DFT results

Within PBE+D3, Ga2NP in Pm (+1% biaxial strain in the (100) plane) is found to have a calculated bandgap energy of 0.00 eV.
Within r2SCAN, nickel manganese oxide (Ni2Mn3O8) in Cmce, no. 64 is found to have a highest spin moment of any atom of 2.880 μ_B.
Within MS2, La2TiVO6 in Fm-3m is found to have a net magnetization of 0.24 μ_B/atom.
La2Ba2CuO6 in I4/mmm (on the lattice of Tl2Ba2CuO6) was studied in PBE, where its average nearest-neighbor distance equals 2.215 Å and its mean La-site bond distance (CN = 2) equals 2.258 Å.
intermetallic Mn2GaAlSn2 in P4mm, no. 99 was studied in PBEsol, where its net magnetization equals 0.70 μ_B/atom.
CoNiGeSi in Pmm2, no. 25 (biaxially strained by -3% in the (100) plane, cell otherwise fixed) was studied in rev-vdW-DF2 (remark: doubtful: it relaxed to a cell whose proportions differ from the given one's by over 8%), where its calculated bandgap energy equals 0.00 eV.
Within PBEsol, B4As3Sb in Cm, no. 8 ((001)-plane biaxial strain: -2%) is found to have a strain energy per atom of 11.75 meV/atom and a ⟨σ∥⟩ (tension positive) of -6.551 GPa.
GaAl2As2Sb in P3m1, no. 156 was studied in r2SCAN, where its harmonic average of the effective mass of holes over crystal directions equals 0.190 m₀, its modulus of rigidity (Hill average) equals 39.83 GPa, its aggregate Young's modulus Y (VRH) equals 99.34 GPa, its elastic tensor component C11 equals 123.6 GPa and its elastic tensor component C12 equals 37.39 GPa.
Within PBEsol, calcium zirconium cadmium antimonide (CaZrCd4Sb4) in P2/m, no. 10 ((001)-plane biaxial strain: -0.5%) is found to have a longest Cd–X distance (X = first-shell neighbor) of 3.156 Å and a strain perpendicular to the (001) plane of 0.582 %.
Zr2CN in P4/mmm, no. 123 (uniaxial [001] strain of -1.5%) was studied in MACE-MPA-0 (machine-learned potential) (remark: without LO-TO splitting), where its highest-frequency Γ mode without LO–TO splitting equals 452 cm^-1.
Al3As2Sb in P3m1, no. 156 was studied in SevenNet-l3i5 (machine-learned potential), where its compression modulus equals 58 GPa.
When NaS2 (I-42d) is measured, the formation enthalpy is -410 kJ/mol for Na2S4 (298.15 K). Within PBE+D3(BJ), NaS2 in I-42d is found to have a formation enthalpy of -0.74 eV atom⁻¹.